Ca6AsP2Br3 (space group No. 12) was studied in r²SCAN+rVV10, where its energy of formation equals -1.8 eV/atom.
Within r2SCAN, ordered Sr1.5Ca0.5Cu (space group No. 12) is found to have an energy of formation of 0.0 eV/atom.